crystal, symmetry, case, functional, remark, result
tetragonal CaZn₄Ge₃, "P4/mmm, tetragonal", "neutral point defect V_Ca, 32-atom cell", BEEF-vdW, -, D(E) averaged from about 0.4 eV below to about 0.4 eV above E_F 0.219 states/eV per atom
tetragonal HfTi₃C₂N₂, "P4mm, tetragonal", "point defect Mn_Ti (site 1 of 3), 1 in 12", r²SCAN, -, D(E) averaged from about 0.4 eV below to about 0.4 eV above E_F 0.279 states/eV per atom; spin polarisation near the Fermi level 7.52 %; net μ_spin per cell 4.196 μB; max. atomic spin moment m_s 3.981 μB
orthorhombic potassium trifluoroargentate(II) (KAgF₃), "Pnma, orthorhombic", -, DFT-LDA, -, D(E) averaged from about 0.4 eV below to about 0.4 eV above E_F 0.281 states/eV per atom
triclinic NbMoS₃Se, "P1, triclinic", "point defect I_Se, 1 in 6", r²SCAN+D3(BJ), -, D(E) averaged from about 0.4 eV below to about 0.4 eV above E_F 0.459 states/eV per atom
tetragonal Co₂AgAl₂, "I4/mmm, tetragonal", -, BEEF-vdW, -, D(E) averaged from about 0.4 eV below to about 0.4 eV above E_F 0.701 states/eV per atom; spin polarisation near the Fermi level -47.77 %; max. atomic spin moment m_s 1.190 μB
tetragonal Nb₈CN₄, "P4/mmm, tetragonal", -, r²SCAN, -, D(E) averaged from about 0.4 eV below to about 0.4 eV above E_F 0.550 states/eV per atom
tetragonal FeAl₅, "I4/mcm, tetragonal", "neutral point defect V_Fe, 24-atom cell", r²SCAN, -, D(E) averaged from about 0.4 eV below to about 0.4 eV above E_F 0.460 states/eV per atom
orthorhombic Au₃Sb₂, "Ibam, orthorhombic", -, r²SCAN, -, D(E) averaged from about 0.4 eV below to about 0.4 eV above E_F 0.401 states/eV per atom
triclinic Sn₄GeSi₇, "P1, triclinic", -, GAM, "doubtful: the average over energy may be far from the value at the Fermi level itself, and can even change the other way", D(E) averaged from about 0.4 eV below to about 0.4 eV above E_F 0.066 states/eV per atom
orthorhombic Sr₃Rh₈B₆, "Fmmm, orthorhombic", -, vdW-DF3-opt1, -, D(E) averaged from about 0.4 eV below to about 0.4 eV above E_F 0.279 states/eV per atom
SnPtS2Te2, Pm, -, rVV10, doubtful: it relaxed to a cell whose proportions differ from the given one's by over 8%, D(E) averaged from about 0.4 eV below to about 0.4 eV above E_F 0.282 states/eV per atom; Voigt–Reuss–Hill shear modulus 20.53 GPa; Young's modulus E in the Hill approximation 53.46 GPa; Poisson's ratio (Hill) 0.302
CoNi3Ge2Si2, Amm2, -, r²SCAN+rVV10, -, D(E) averaged from about 0.4 eV below to about 0.4 eV above E_F 0.234 states/eV per atom